Calculated properties

Q: What does r²SCAN give for LiSAF (LiSAF)?
A: The cell volume per atom is 12.7 Å3/atom.